DFT results

Q: What does RPBE//r2SCAN+rVV10 give for the reaction O-H* + Mn(iPr-amd)2 → O-Mn(iPr-amd)* + HiPr-amd (first ligand exchange; iPr-amd = N,N'-diisopropylacetamidinato) on α-cristobalite SiO<sub>2</sub>(101) with single silanols (one OH per surface Si) at 4.9 per nm² (lateral cell area of 1.63 nm²) (remark: not checked against measurements)?
A: The adsorption energy before reaction (negative if bound) is 0.63 eV.

Q: What does RPBE//r2SCAN+rVV10 give for the reaction Ta(NMe2)5 → Ta(NMe2)4* + NMe2* (dissociative adsorption) on bare Ge(100), with buckled dimers (p(2×2)) (lateral cell area of 1.28 nm²) (remark: not checked against measurements)?
A: The adsorption energy before reaction (negative if bound) is 0.97 eV, the energy of the product relative to the separated reactants is 0.43 eV and the reaction energy at the most stable site found, from separated reactants to product is 0.67 eV.

Q: What does r2SCAN+rVV10 give for the etch step (*N)2(*NH)SiCl + HF(g) → (*N)2(*NH)SiF + HCl(g) (HF replacing Cl) on (0001) surface of β-Si<sub>3</sub>N<sub>4</sub> terminated by NH<sub>2</sub> (6.0 nm⁻²) and NH (6.0 nm⁻²) (1.50 nm² slab model) (remark: not checked against measurements)?
A: The reactant adsorption energy (negative if bound) is -0.82 eV.

Task: estimate the HSE06-D3(BJ)//r2SCAN+rVV10 result for the etch step (*Si)(*SiH)2Si• + NF3(g) → (*Si)(*SiH)2SiF + NF2(g) (the dangling bond taking F from NF3) on Si(110), with one H on each top Si atom (1.25 nm² cell) (remark: not checked against measurements).
Answer: reactant adsorption energy (negative if bound) -0.10 eV, overall reaction energy (isolated reactants to isolated products) -3.17 eV, energy of the adsorbed products relative to the separated reactants -3.28 eV and desorption energy E<sub>des</sub> of the volatile product 0.10 eV